Relaxed structures from a DFT study of these cases:
- HfCl4 adsorbed on a full inhibitor layer of aniline (bound by aniline + OH* → C6H6N* + H2O; 4.9 per nm²) on hydroxylated wurtzite ZnO(0001), with 5.6 bridging OH per nm²
- the reaction HfCl4 → HfCl3* + Cl* at a full inhibitor layer of aniline (bound by aniline + OH* → C6H6N* + H2O; 4.9 per nm²) on hydroxylated wurtzite ZnO(0001), with 5.6 bridging OH per nm²
- the reaction O-H* + HfCl4 → O-HfCl3* + HCl at a full inhibitor layer of aniline (bound by aniline + OH* → C6H6N* + H2O; 4.9 per nm²) on hydroxylated wurtzite ZnO(0001), with 5.6 bridging OH per nm²
- the reaction [C6H6N]* + HfCl4 → Cl* + [C6H6N]HfCl3 at a full inhibitor layer of aniline (bound by aniline + OH* → C6H6N* + H2O; 4.9 per nm²) on hydroxylated wurtzite ZnO(0001), with 5.6 bridging OH per nm²
- HfCl4 adsorbed on a full inhibitor layer of aniline (bound by aniline + OH* → C6H6N* + H2O; 4.9 per nm²), less one molecule per cell, on hydroxylated wurtzite ZnO(0001), with 5.6 bridging OH per nm²
- the reaction HfCl4 → HfCl3* + Cl* at a full inhibitor layer of aniline (bound by aniline + OH* → C6H6N* + H2O; 4.9 per nm²), less one molecule per cell, on hydroxylated wurtzite ZnO(0001), with 5.6 bridging OH per nm²
- the reaction [C6H6N]* + HfCl4 → Cl* + [C6H6N]HfCl3 at a full inhibitor layer of aniline (bound by aniline + OH* → C6H6N* + H2O; 4.9 per nm²), less one molecule per cell, on hydroxylated wurtzite ZnO(0001), with 5.6 bridging OH per nm²
- the reaction O-H* + HfCl4 → O-HfCl3* + HCl at a full inhibitor layer of aniline (bound by aniline + OH* → C6H6N* + H2O; 4.9 per nm²), less one molecule per cell, on hydroxylated wurtzite ZnO(0001), with 5.6 bridging OH per nm²

They can include metastable forms and reference structures, such as a clean host or a free molecule. Learned potentials proposed many of the starting structures, and made any amorphous part.

A slab (C42Cl4H51HfN7O65Zn64), relaxed in r2SCAN+rVV10 with the first 72 atoms held:
234
Lattice="12.9027 0 0 -6.4513 11.174 0 0 0 32.5" pbc="T T F"
H -0.041 1.796 6
H 6.411 1.796 6
H -1.653 4.59 6
H 4.798 4.59 6
H -3.266 7.383 6
H 3.185 7.383 6
H -4.879 10.177 6
H 1.572 10.177 6
O -0.044 1.796 6.964
O 3.194 1.811 6.997
O 6.407 1.796 6.964
O 9.645 1.811 6.997
O -1.657 4.589 6.964
O 1.581 4.605 6.997
O 4.794 4.589 6.964
O 8.033 4.605 6.997
O -3.27 7.383 6.964
O -0.032 7.398 6.997
O 3.182 7.383 6.964
O 6.42 7.398 6.997
O -4.883 10.176 6.964
O -1.644 10.192 6.997
O 1.569 10.176 6.964
O 4.807 10.192 6.997
Zn 4.696 0.817 7.592
Zn 11.148 0.817 7.592
Zn 1.662 0.919 7.625
Zn 8.113 0.919 7.625
Zn 3.084 3.61 7.592
Zn 9.535 3.61 7.592
Zn 0.049 3.712 7.625
Zn 6.5 3.712 7.625
Zn 1.471 6.404 7.592
Zn 7.922 6.404 7.592
Zn -1.564 6.506 7.625
Zn 4.887 6.506 7.625
Zn -0.142 9.197 7.592
Zn 6.309 9.197 7.592
Zn -3.177 9.299 7.625
Zn 3.275 9.299 7.625
O 1.54 0.836 9.559
O 7.991 0.836 9.559
O 4.808 0.884 9.586
O 11.26 0.884 9.586
O -0.073 3.629 9.559
O 6.379 3.629 9.559
O 3.196 3.677 9.586
O 9.647 3.677 9.586
O -1.686 6.423 9.559
O 4.766 6.423 9.559
O 1.583 6.471 9.586
O 8.034 6.471 9.586
O -3.298 9.216 9.559
O 3.153 9.216 9.559
O -0.03 9.264 9.586
O 6.421 9.264 9.586
Zn 3.163 1.796 10.166
Zn 9.615 1.796 10.166
Zn 1.551 4.59 10.166
Zn 8.002 4.59 10.166
Zn -0.062 7.383 10.166
Zn 6.389 7.383 10.166
Zn -1.675 10.177 10.166
Zn 4.776 10.177 10.166
Zn -0.034 1.787 10.272
Zn 6.417 1.787 10.272
Zn -1.647 4.58 10.272
Zn 4.804 4.58 10.272
Zn -3.26 7.374 10.272
Zn 3.191 7.374 10.272
Zn -4.873 10.168 10.272
Zn 1.578 10.168 10.272
O 9.557 1.793 12.103
O -0.031 7.355 12.136
O 4.838 10.219 12.138
O -0.035 1.813 12.228
O 3.168 1.797 12.166
O 6.405 1.794 12.223
O 4.774 4.529 12.209
O -1.675 4.56 12.216
O 1.479 4.614 12.151
O 7.956 4.604 12.159
O -3.272 7.342 12.217
O 3.259 7.386 12.196
O 6.353 7.416 12.151
O 1.597 10.08 12.197
O -4.851 10.197 12.229
O -1.652 10.166 12.195
Zn 8.018 0.787 12.758
Zn 4.774 0.878 12.81
Zn 11.186 0.909 12.754
Zn 9.575 3.64 12.754
Zn 3.087 3.68 12.783
Zn -1.615 6.431 12.818
Zn 1.619 6.479 12.797
Zn 7.944 6.473 12.783
Zn -3.27 9.206 12.818
Zn -0.035 9.185 12.822
Zn 3.276 9.249 12.833
Zn 1.573 0.89 12.896
Zn -0.068 3.659 12.937
Zn 6.394 3.655 12.901
Zn 4.818 6.387 12.866
Zn 6.41 9.264 12.856
O 7.97 0.588 14.668
O 11.015 1.07 14.676
O 9.503 3.617 14.702
O 2.904 3.754 14.723
O 1.82 6.646 14.725
O 4.824 0.869 14.839
O 4.845 6.183 14.801
O -1.558 6.436 14.763
O 7.852 6.566 14.752
O -3.223 9.1 14.803
O -0.069 9.128 14.814
O 3.445 9.321 14.767
O 6.502 9.334 14.823
O 1.587 0.954 14.87
O -0.175 3.647 14.925
O 6.401 3.631 14.887
Zn -1.658 10.145 15.144
Zn 6.538 1.72 15.418
Zn 9.354 1.809 15.422
Zn 8.009 4.698 15.36
Zn -3.266 7.213 15.358
Zn 1.67 9.98 15.427
Zn 4.914 10.436 15.428
Zn -0.187 1.738 15.473
Zn 3.186 1.913 15.472
Zn 4.631 4.371 15.507
Zn -1.857 4.603 15.465
Zn 1.415 4.792 15.453
Zn 0.09 7.283 15.493
Zn 6.262 7.436 15.489
Zn 3.456 7.464 15.462
Zn -4.753 10.198 15.493
O 9.499 5.543 16.566
N 12.293 0.287 16.943
N 7.855 1.84 16.993
N 4.197 2.859 16.981
N 0.589 5.876 16.973
N 4.891 7.913 16.958
H 5.115 8.906 17.04
H -6.097 11.127 17.047
H 5.11 2.427 17.118
H -4.492 7.996 17.078
H -0.489 3.406 17.206
N 1.821 9.187 17.185
H -0.487 10.486 17.213
H 7.989 0.868 17.274
H 6.904 4.38 17.286
N -4.106 10.583 17.303
H 9.582 5.516 17.527
H 1.264 6.469 17.456
H 2.733 8.84 17.464
H 2.435 0.365 17.635
H 1.737 3.728 17.645
H 3.541 5.753 17.807
C -0.919 4.147 17.872
C -0.362 5.437 17.918
H 3.423 10.809 17.989
C -4.38 8.332 18.109
C 7.622 2.55 18.19
C 7.145 3.866 18.215
C -0.194 10.078 18.182
C 11.851 0.427 18.286
C 3.609 2.868 18.266
C 4.76 7.466 18.293
C 1.032 9.395 18.289
C -4.209 9.706 18.355
C 2.308 3.333 18.479
C 4.001 6.335 18.606
C 10.585 0.028 18.711
H 10.593 2.746 18.727
C -1.903 3.749 18.78
H 0.82 1.231 18.926
C -0.799 6.297 18.934
H 8.323 6.364 18.902
H -0.384 7.296 18.999
C 8.448 7.411 19.136
H 5.938 9.065 19.127
C -0.154 0.895 19.25
H 5.314 1.987 19.233
H -1.931 10.827 19.154
C 5.331 8.193 19.346
C -1.003 10.292 19.283
H 8.058 0.864 19.427
C 7.778 1.906 19.425
C 4.309 2.365 19.369
C 6.858 4.506 19.415
H 6.437 5.502 19.4
C 1.405 8.946 19.574
C 1.744 3.327 19.749
H 2.346 8.418 19.694
C -4.158 10.1 19.708
C -2.336 4.621 19.765
C -1.752 5.887 19.849
H 0.738 3.705 19.883
C 3.816 5.953 19.928
H -4.032 11.151 19.945
C 10.265 0.042 20.067
H 3.228 5.077 20.15
H 2.855 10.834 20.388
H 9.795 4.315 20.46
C -4.398 7.817 20.463
C -0.623 9.845 20.545
C -0.483 0.927 20.592
C 3.741 2.344 20.633
C 7.529 2.555 20.624
C 7.07 3.868 20.63
H -2.077 6.591 20.606
C 5.131 7.815 20.664
C -4.256 9.174 20.733
C 0.592 9.177 20.674
C 2.454 2.83 20.836
C 11.172 0.488 21.014
C 4.372 6.691 20.965
H 0.247 1.285 21.309
H 8.418 7.092 21.263
H -1.266 10.006 21.401
H 4.318 1.946 21.46
H 5.581 8.409 21.452
H 7.67 2.016 21.555
H 6.836 4.376 21.558
H 0.917 8.824 21.647
H 2.016 2.837 21.827
H -4.219 9.522 21.761
H 4.212 6.39 21.993
H 10.912 0.483 22.066
Cl 1.128 5.863 22.283
Cl -1.758 3.574 23.138
Cl -2.166 7.363 23.392
Hf -0.723 5.577 23.612
Cl -0.017 5.504 25.801

A slab (C42Cl4H51HfN7O65Zn64), relaxed in r2SCAN+rVV10 with the first 72 atoms held:
234
Lattice="12.9027 0 0 -6.4513 11.174 0 0 0 32.5" pbc="T T F"
H -0.041 1.796 6
H 6.411 1.796 6
H -1.653 4.59 6
H 4.798 4.59 6
H -3.266 7.383 6
H 3.185 7.383 6
H -4.879 10.177 6
H 1.572 10.177 6
O -0.044 1.796 6.964
O 3.194 1.811 6.997
O 6.407 1.796 6.964
O 9.645 1.811 6.997
O -1.657 4.589 6.964
O 1.581 4.605 6.997
O 4.794 4.589 6.964
O 8.033 4.605 6.997
O -3.27 7.383 6.964
O -0.032 7.398 6.997
O 3.182 7.383 6.964
O 6.42 7.398 6.997
O -4.883 10.176 6.964
O -1.644 10.192 6.997
O 1.569 10.176 6.964
O 4.807 10.192 6.997
Zn 4.696 0.817 7.592
Zn 11.148 0.817 7.592
Zn 1.662 0.919 7.625
Zn 8.113 0.919 7.625
Zn 3.084 3.61 7.592
Zn 9.535 3.61 7.592
Zn 0.049 3.712 7.625
Zn 6.5 3.712 7.625
Zn 1.471 6.404 7.592
Zn 7.922 6.404 7.592
Zn -1.564 6.506 7.625
Zn 4.887 6.506 7.625
Zn -0.142 9.197 7.592
Zn 6.309 9.197 7.592
Zn -3.177 9.299 7.625
Zn 3.275 9.299 7.625
O 1.54 0.836 9.559
O 7.991 0.836 9.559
O 4.808 0.884 9.586
O 11.26 0.884 9.586
O -0.073 3.629 9.559
O 6.379 3.629 9.559
O 3.196 3.677 9.586
O 9.647 3.677 9.586
O -1.686 6.423 9.559
O 4.766 6.423 9.559
O 1.583 6.471 9.586
O 8.034 6.471 9.586
O -3.298 9.216 9.559
O 3.153 9.216 9.559
O -0.03 9.264 9.586
O 6.421 9.264 9.586
Zn 3.163 1.796 10.166
Zn 9.615 1.796 10.166
Zn 1.551 4.59 10.166
Zn 8.002 4.59 10.166
Zn -0.062 7.383 10.166
Zn 6.389 7.383 10.166
Zn -1.675 10.177 10.166
Zn 4.776 10.177 10.166
Zn -0.034 1.787 10.272
Zn 6.417 1.787 10.272
Zn -1.647 4.58 10.272
Zn 4.804 4.58 10.272
Zn -3.26 7.374 10.272
Zn 3.191 7.374 10.272
Zn -4.873 10.168 10.272
Zn 1.578 10.168 10.272
O 9.558 1.792 12.103
O -0.032 7.355 12.137
O 4.837 10.219 12.139
O -0.036 1.813 12.229
O 3.167 1.798 12.166
O 6.404 1.794 12.223
O 4.773 4.529 12.209
O -1.675 4.559 12.216
O 1.477 4.615 12.152
O 7.956 4.603 12.159
O -3.272 7.339 12.216
O 3.259 7.386 12.197
O 6.353 7.415 12.152
O 1.596 10.078 12.198
O -4.852 10.197 12.229
O -1.653 10.166 12.195
Zn 8.018 0.787 12.753
Zn 4.773 0.879 12.808
Zn 11.186 0.908 12.756
Zn 9.576 3.64 12.754
Zn 3.085 3.681 12.782
Zn -1.614 6.43 12.817
Zn 1.618 6.48 12.798
Zn 7.944 6.472 12.783
Zn -3.27 9.204 12.814
Zn -0.037 9.184 12.824
Zn 3.276 9.249 12.834
Zn 1.573 0.89 12.895
Zn -0.068 3.658 12.939
Zn 6.394 3.655 12.9
Zn 4.817 6.387 12.865
Zn 6.41 9.264 12.856
O 7.969 0.589 14.662
O 11.015 1.068 14.679
O 9.505 3.614 14.703
O 2.9 3.758 14.722
O 1.819 6.649 14.726
O 4.822 0.87 14.837
O 4.844 6.183 14.801
O -1.556 6.433 14.763
O 7.854 6.562 14.753
O -3.224 9.094 14.798
O -0.075 9.13 14.818
O 3.445 9.321 14.769
O 6.502 9.332 14.824
O 1.588 0.952 14.87
O -0.175 3.644 14.928
O 6.401 3.631 14.887
Zn -1.665 10.148 15.142
Zn 6.538 1.718 15.414
Zn 9.353 1.806 15.421
Zn 8.011 4.694 15.36
Zn -3.264 7.208 15.357
Zn 1.665 9.983 15.421
Zn 4.914 10.435 15.429
Zn -0.185 1.736 15.475
Zn 3.183 1.916 15.467
Zn 4.63 4.371 15.505
Zn -1.855 4.6 15.469
Zn 1.412 4.795 15.454
Zn 0.088 7.285 15.496
Zn 6.266 7.432 15.489
Zn 3.458 7.464 15.462
Zn -4.751 10.194 15.488
O 9.503 5.537 16.568
N 12.3 0.283 16.943
N 7.856 1.833 16.988
N 4.199 2.861 16.973
N 0.587 5.882 16.974
N 4.901 7.909 16.96
H 5.129 8.902 17.04
H -6.09 11.121 17.04
H 5.111 2.425 17.105
H -4.473 7.986 17.078
H -0.507 3.419 17.206
N 1.834 9.192 17.176
H 7.987 0.861 17.267
H 6.914 4.376 17.283
H -0.516 10.427 17.283
N -4.078 10.575 17.291
H 2.758 8.858 17.431
H 9.59 5.511 17.528
H 1.269 6.472 17.452
H 2.463 0.357 17.622
H 1.747 3.746 17.652
H 3.545 5.758 17.819
C -0.916 4.158 17.887
C -0.353 5.444 17.931
H 3.432 10.837 18.015
C -4.352 8.326 18.107
C 7.625 2.542 18.186
C 7.153 3.861 18.212
C -0.168 10.041 18.243
C 11.872 0.433 18.29
C 3.616 2.868 18.26
C 4.771 7.467 18.297
C 1.076 9.384 18.303
C -4.179 9.7 18.346
C 2.321 3.344 18.481
C 4.006 6.341 18.616
C 10.605 0.052 18.729
H 10.615 2.754 18.77
C -1.878 3.756 18.819
H 0.856 1.216 18.908
H 8.354 6.36 18.909
C -0.764 6.299 18.963
H -0.345 7.297 19.022
C 8.481 7.408 19.137
H 5.958 9.062 19.125
C -0.119 0.892 19.243
H 5.317 1.963 19.212
C 5.345 8.196 19.347
H -1.874 10.766 19.286
H 8.052 0.853 19.419
C 7.778 1.897 19.42
C 4.317 2.352 19.357
C 6.869 4.5 19.413
H 6.453 5.499 19.398
C -0.93 10.251 19.377
C 1.509 8.949 19.573
H 2.465 8.443 19.658
C -4.124 10.1 19.698
C 1.763 3.338 19.754
C -2.275 4.619 19.828
H 0.761 3.723 19.894
C -1.692 5.886 19.9
C 3.811 5.971 19.94
H -4.001 11.152 19.93
C 10.295 0.084 20.086
H 3.215 5.103 20.166
H 2.882 10.895 20.419
H 9.882 4.306 20.549
C -4.359 7.82 20.462
C -0.435 0.936 20.588
C 3.756 2.334 20.624
C 7.53 2.545 20.619
C 7.077 3.859 20.627
C -0.487 9.825 20.626
H -1.983 6.575 20.683
C 5.137 7.83 20.668
C -4.219 9.178 20.727
C 0.744 9.178 20.705
C 2.477 2.833 20.836
C 11.217 0.521 21.024
C 4.365 6.715 20.974
H 0.307 1.285 21.296
H 8.461 7.097 21.265
H 4.335 1.929 21.447
H 7.666 2.002 21.549
H 5.587 8.427 21.453
H -1.09 9.996 21.51
H 6.844 4.366 21.555
H 1.137 8.857 21.664
H 2.044 2.84 21.829
H -4.179 9.531 21.753
H 4.193 6.425 22.004
H 10.965 0.529 22.077
Cl 0.95 5.734 22.405
Cl -2.216 7.543 23.424
Hf -0.087 6.941 24.061
Cl 1.136 8.83 24.559
Cl -0.227 5.637 25.953

A slab (C42Cl4H51HfN7O65Zn64), relaxed in r2SCAN+rVV10 with the first 72 atoms held:
234
Lattice="12.9027 0 0 -6.4513 11.174 0 0 0 32.5" pbc="T T F"
H -0.041 1.796 6
H 6.411 1.796 6
H -1.653 4.59 6
H 4.798 4.59 6
H -3.266 7.383 6
H 3.185 7.383 6
H -4.879 10.177 6
H 1.572 10.177 6
O -0.044 1.796 6.964
O 3.194 1.811 6.997
O 6.407 1.796 6.964
O 9.645 1.811 6.997
O -1.657 4.589 6.964
O 1.581 4.605 6.997
O 4.794 4.589 6.964
O 8.033 4.605 6.997
O -3.27 7.383 6.964
O -0.032 7.398 6.997
O 3.182 7.383 6.964
O 6.42 7.398 6.997
O -4.883 10.176 6.964
O -1.644 10.192 6.997
O 1.569 10.176 6.964
O 4.807 10.192 6.997
Zn 4.696 0.817 7.592
Zn 11.148 0.817 7.592
Zn 1.662 0.919 7.625
Zn 8.113 0.919 7.625
Zn 3.084 3.61 7.592
Zn 9.535 3.61 7.592
Zn 0.049 3.712 7.625
Zn 6.5 3.712 7.625
Zn 1.471 6.404 7.592
Zn 7.922 6.404 7.592
Zn -1.564 6.506 7.625
Zn 4.887 6.506 7.625
Zn -0.142 9.197 7.592
Zn 6.309 9.197 7.592
Zn -3.177 9.299 7.625
Zn 3.275 9.299 7.625
O 1.54 0.836 9.559
O 7.991 0.836 9.559
O 4.808 0.884 9.586
O 11.26 0.884 9.586
O -0.073 3.629 9.559
O 6.379 3.629 9.559
O 3.196 3.677 9.586
O 9.647 3.677 9.586
O -1.686 6.423 9.559
O 4.766 6.423 9.559
O 1.583 6.471 9.586
O 8.034 6.471 9.586
O -3.298 9.216 9.559
O 3.153 9.216 9.559
O -0.03 9.264 9.586
O 6.421 9.264 9.586
Zn 3.163 1.796 10.166
Zn 9.615 1.796 10.166
Zn 1.551 4.59 10.166
Zn 8.002 4.59 10.166
Zn -0.062 7.383 10.166
Zn 6.389 7.383 10.166
Zn -1.675 10.177 10.166
Zn 4.776 10.177 10.166
Zn -0.034 1.787 10.272
Zn 6.417 1.787 10.272
Zn -1.647 4.58 10.272
Zn 4.804 4.58 10.272
Zn -3.26 7.374 10.272
Zn 3.191 7.374 10.272
Zn -4.873 10.168 10.272
Zn 1.578 10.168 10.272
O 9.56 1.772 12.105
O -0.031 7.403 12.149
O 4.83 10.212 12.147
O -0.032 1.814 12.233
O 3.183 1.807 12.169
O 6.399 1.781 12.222
O -1.665 4.545 12.213
O 4.778 4.538 12.206
O 1.477 4.635 12.154
O 7.956 4.588 12.152
O -3.269 7.313 12.202
O 3.259 7.4 12.198
O 6.361 7.418 12.151
O 1.565 10.063 12.21
O -4.845 10.2 12.222
O -1.645 10.173 12.164
Zn 9.578 3.627 12.735
Zn 8.008 0.772 12.756
Zn 11.191 0.905 12.765
Zn 3.088 3.692 12.773
Zn -1.593 6.427 12.784
Zn 1.61 6.508 12.801
Zn 7.946 6.457 12.766
Zn -3.235 9.2 12.771
Zn 6.42 9.268 12.844
Zn 4.776 0.848 12.854
Zn 1.589 0.895 12.877
Zn 6.391 3.638 12.892
Zn -0.054 3.66 12.944
Zn 4.816 6.396 12.853
Zn -0.084 9.219 12.934
Zn 3.251 9.264 12.857
O 7.975 0.577 14.669
O 11.043 1.063 14.698
O 9.524 3.589 14.681
O 2.906 3.796 14.717
O -1.518 6.401 14.728
O 7.854 6.513 14.741
O 1.806 6.694 14.732
O -3.232 9.013 14.699
O 4.849 6.206 14.789
O 3.422 9.348 14.798
O 6.543 9.342 14.822
O 4.814 0.859 14.851
O 1.622 0.953 14.863
O -0.148 3.639 14.943
O 6.403 3.617 14.873
O -0.181 9.195 14.938
Zn -3.247 7.154 15.246
Zn 6.529 1.695 15.404
Zn 9.36 1.787 15.414
Zn 3.226 1.964 15.422
Zn -1.834 4.579 15.431
Zn 8.033 4.655 15.351
Zn 3.474 7.485 15.448
Zn -4.663 10.191 15.377
Zn 4.946 10.426 15.414
Zn -0.145 1.731 15.466
Zn 4.651 4.397 15.492
Zn 1.422 4.831 15.465
Zn 0.067 7.32 15.509
Zn 6.301 7.432 15.467
Zn 1.616 9.99 15.494
Zn -1.816 10.141 15.537
O 9.563 5.5 16.542
N 12.411 0.253 16.925
N 4.96 7.93 16.937
N 7.88 1.868 16.979
N 4.244 2.907 16.971
N 0.615 5.912 16.987
H 5.183 8.922 17.027
N -3.332 10.53 16.971
H -5.981 11.095 17.004
H 5.171 2.497 17.081
H 3.2 0.336 17.244
H 6.9 4.406 17.154
H -3.806 7.903 17.168
N 1.861 9.213 17.249
H 8.007 0.911 17.312
H -0.495 3.463 17.259
H 1.303 6.523 17.427
H 2.788 8.829 17.407
H 9.626 5.462 17.504
H 1.769 3.671 17.686
H -0.355 10.646 17.684
H 3.609 5.787 17.812
C -0.847 4.196 17.979
C -0.278 5.479 17.99
H 3.529 10.857 17.977
C 7.72 2.66 18.135
C 7.242 3.975 18.094
C -3.82 8.426 18.119
C -3.602 9.806 18.153
C 11.987 0.401 18.275
C 3.701 2.926 18.273
C 4.887 7.462 18.268
C 2.385 3.331 18.514
C 1.236 9.407 18.461
C 4.126 6.339 18.597
C 0.068 10.182 18.576
C 10.707 0.049 18.698
H 0.983 1.14 18.902
H 10.728 2.799 18.932
C -1.76 3.801 18.956
C -0.638 6.343 19.033
H -0.218 7.342 19.065
H 6.133 9.028 19.066
C 0.002 0.833 19.233
H 5.483 2.169 19.21
H 6.653 5.717 19.184
H 8.692 6.633 19.212
C 7.055 4.716 19.254
C -4.061 7.703 19.273
C 5.526 8.16 19.302
C 7.962 2.115 19.402
C 4.461 2.492 19.368
C -3.69 10.437 19.398
H 2.914 0.335 19.458
H 8.262 1.081 19.465
H 2.655 8.249 19.597
C 1.753 8.847 19.649
C 1.855 3.314 19.798
C -0.522 10.408 19.811
C 3.993 5.941 19.919
H -1.397 11.038 19.868
H 0.833 3.639 19.952
C -2.11 4.673 19.976
C -1.525 5.938 20.014
C 10.389 0.079 20.053
H 3.389 5.08 20.157
H 2.964 10.915 20.377
C 7.33 4.165 20.498
C -4.116 8.339 20.507
C -0.319 0.869 20.577
C 3.927 2.461 20.646
C 7.777 2.85 20.562
C 5.377 7.767 20.622
C -3.942 9.715 20.555
H 10.08 4.366 20.73
H -1.793 6.645 20.791
C 2.618 2.87 20.873
C 4.608 6.654 20.941
C 1.149 9.072 20.874
C 11.319 0.479 21
C 0.004 9.858 20.974
H 0.425 1.199 21.293
H 7.164 4.746 21.397
H -4.309 7.77 21.408
H 5.868 8.342 21.399
H 4.547 2.115 21.466
H 7.973 2.38 21.52
H -3.996 10.241 21.503
H 1.595 8.639 21.762
H 2.2 2.862 21.873
H -0.468 10.039 21.932
H 4.485 6.342 21.971
H 11.061 0.478 22.052
Cl 1.381 5.842 22.431
Cl -1.307 3.334 23.271
Cl -2.046 7.063 23.578
Hf -0.442 5.412 23.758
Cl 0.284 5.366 25.941

A slab (C42H51N7O65Zn64), relaxed in r2SCAN+rVV10 with the first 72 atoms held:
229
Lattice="12.9027 0 0 -6.4513 11.174 0 0 0 30" pbc="T T F"
H -0.041 1.796 6
H 6.411 1.796 6
H -1.653 4.59 6
H 4.798 4.59 6
H -3.266 7.383 6
H 3.185 7.383 6
H -4.879 10.177 6
H 1.572 10.177 6
O -0.044 1.796 6.964
O 3.194 1.811 6.997
O 6.407 1.796 6.964
O 9.645 1.811 6.997
O -1.657 4.589 6.964
O 1.581 4.605 6.997
O 4.794 4.589 6.964
O 8.033 4.605 6.997
O -3.27 7.383 6.964
O -0.032 7.398 6.997
O 3.182 7.383 6.964
O 6.42 7.398 6.997
O -4.883 10.176 6.964
O -1.644 10.192 6.997
O 1.569 10.176 6.964
O 4.807 10.192 6.997
Zn 4.696 0.817 7.592
Zn 11.148 0.817 7.592
Zn 1.662 0.919 7.625
Zn 8.113 0.919 7.625
Zn 3.084 3.61 7.592
Zn 9.535 3.61 7.592
Zn 0.049 3.712 7.625
Zn 6.5 3.712 7.625
Zn 1.471 6.404 7.592
Zn 7.922 6.404 7.592
Zn -1.564 6.506 7.625
Zn 4.887 6.506 7.625
Zn -0.142 9.197 7.592
Zn 6.309 9.197 7.592
Zn -3.177 9.299 7.625
Zn 3.275 9.299 7.625
O 1.54 0.836 9.559
O 7.991 0.836 9.559
O 4.808 0.884 9.586
O 11.26 0.884 9.586
O -0.073 3.629 9.559
O 6.379 3.629 9.559
O 3.196 3.677 9.586
O 9.647 3.677 9.586
O -1.686 6.423 9.559
O 4.766 6.423 9.559
O 1.583 6.471 9.586
O 8.034 6.471 9.586
O -3.298 9.216 9.559
O 3.153 9.216 9.559
O -0.03 9.264 9.586
O 6.421 9.264 9.586
Zn 3.163 1.796 10.166
Zn 9.615 1.796 10.166
Zn 1.551 4.59 10.166
Zn 8.002 4.59 10.166
Zn -0.062 7.383 10.166
Zn 6.389 7.383 10.166
Zn -1.675 10.177 10.166
Zn 4.776 10.177 10.166
Zn -0.034 1.787 10.272
Zn 6.417 1.787 10.272
Zn -1.647 4.58 10.272
Zn 4.804 4.58 10.272
Zn -3.26 7.374 10.272
Zn 3.191 7.374 10.272
Zn -4.873 10.168 10.272
Zn 1.578 10.168 10.272
O 9.56 1.77 12.105
O -0.03 7.401 12.149
O 4.831 10.212 12.148
O -0.029 1.811 12.234
O 3.181 1.806 12.171
O 6.399 1.78 12.222
O -1.665 4.544 12.213
O 4.776 4.537 12.207
O 1.478 4.635 12.154
O 7.955 4.587 12.151
O -3.269 7.314 12.203
O 3.257 7.4 12.2
O 6.359 7.42 12.15
O 1.565 10.062 12.21
O -4.844 10.201 12.223
O -1.644 10.173 12.165
Zn 9.577 3.626 12.728
Zn 8.008 0.771 12.755
Zn 11.193 0.904 12.763
Zn 3.087 3.69 12.774
Zn -1.594 6.427 12.78
Zn 4.815 6.396 12.847
Zn 1.609 6.507 12.803
Zn 7.944 6.457 12.759
Zn -3.235 9.202 12.77
Zn 6.422 9.27 12.843
Zn 4.775 0.848 12.851
Zn 1.59 0.892 12.884
Zn 6.389 3.637 12.888
Zn -0.052 3.659 12.939
Zn -0.082 9.218 12.931
Zn 3.251 9.264 12.856
O 7.975 0.576 14.668
O 11.047 1.062 14.697
O 9.522 3.586 14.674
O 2.903 3.795 14.72
O -1.526 6.404 14.724
O 7.85 6.512 14.733
O 1.8 6.69 14.738
O -3.229 9.015 14.699
O 4.814 0.861 14.847
O 4.848 6.208 14.785
O 3.421 9.345 14.799
O 6.547 9.344 14.822
O 1.625 0.947 14.873
O -0.147 3.64 14.938
O 6.399 3.618 14.868
O -0.175 9.191 14.936
Zn -3.258 7.156 15.236
Zn 8.031 4.654 15.342
Zn 6.528 1.697 15.401
Zn 9.362 1.785 15.406
Zn 3.229 1.964 15.424
Zn -1.838 4.579 15.415
Zn 3.47 7.481 15.443
Zn -4.656 10.184 15.393
Zn 4.946 10.424 15.413
Zn -0.142 1.731 15.463
Zn 4.65 4.398 15.484
Zn 1.416 4.829 15.468
Zn 0.058 7.315 15.51
Zn 6.299 7.434 15.453
Zn 1.614 9.993 15.495
Zn -1.804 10.142 15.532
O 9.562 5.498 16.534
N 12.41 0.252 16.927
N 4.967 7.93 16.932
N 7.875 1.872 16.974
N 4.245 2.908 16.974
N 0.598 5.914 16.992
H 5.186 8.923 17.018
N -3.295 10.522 16.978
H -5.977 11.105 17
H 5.174 2.501 17.085
H 6.906 4.416 17.132
H 3.219 0.333 17.235
H -0.577 3.493 17.188
H 8.004 0.919 17.316
H -3.546 7.864 17.263
N 1.87 9.241 17.258
H 1.294 6.523 17.425
H 2.79 8.834 17.394
H 9.606 5.434 17.495
H 1.762 3.643 17.69
H 3.62 5.803 17.839
H -0.325 10.691 17.764
C -0.858 4.19 17.974
C -0.256 5.456 18.019
H 3.532 10.858 17.988
C 7.734 2.678 18.121
C 7.271 3.999 18.069
C -3.634 8.421 18.191
C -3.517 9.813 18.18
C 11.993 0.397 18.278
C 3.71 2.942 18.278
C 4.927 7.463 18.264
C 2.389 3.334 18.52
C 1.263 9.412 18.481
C 4.161 6.349 18.612
C 0.107 10.197 18.636
C 10.713 0.049 18.706
H 0.991 1.137 18.898
H 10.754 2.766 18.936
C -1.706 3.754 18.991
H 6.219 9.01 19.029
H 6.763 5.781 19.138
C -0.521 6.261 19.135
C 0.01 0.832 19.233
H 5.507 2.227 19.222
C 7.137 4.769 19.218
H -0.079 7.249 19.191
H 8.987 6.641 19.344
C 5.601 8.154 19.281
H 2.903 0.382 19.432
C 7.989 2.149 19.393
C 4.482 2.539 19.378
C -3.844 7.721 19.368
C -3.651 10.477 19.403
H 8.271 1.111 19.467
H 2.688 8.211 19.562
C 1.792 8.814 19.645
C 1.867 3.338 19.808
C 4.043 5.962 19.939
C -0.462 10.394 19.886
H 0.841 3.652 19.961
H -1.327 11.035 19.974
C 10.396 0.089 20.062
C -1.937 4.556 20.099
H 3.424 5.116 20.192
C -1.326 5.807 20.166
H 2.969 10.931 20.388
C 7.845 2.909 20.543
C 7.433 4.234 20.464
C -0.309 0.877 20.578
C 5.47 7.769 20.606
C -3.961 8.394 20.578
C -3.872 9.779 20.581
C 3.955 2.53 20.66
C 2.643 2.93 20.889
H 10.326 4.204 20.897
C 4.685 6.673 20.945
C 1.198 8.991 20.883
C 11.327 0.497 21.004
H -1.493 6.453 21.019
C 0.067 9.79 21.021
H 0.437 1.212 21.288
H 7.307 4.837 21.356
H 5.987 8.338 21.371
H 4.586 2.213 21.484
H 8.048 2.45 21.505
H -4.127 7.845 21.496
H -3.966 10.333 21.51
H 1.638 8.505 21.747
H 2.235 2.943 21.892
H 4.571 6.372 21.979
H -0.396 9.939 21.99
H 11.07 0.51 22.056
